formula  space group  functional  energy of formation [eV per atom]
TiCrC₂  R3̄m  r2SCAN  -0.4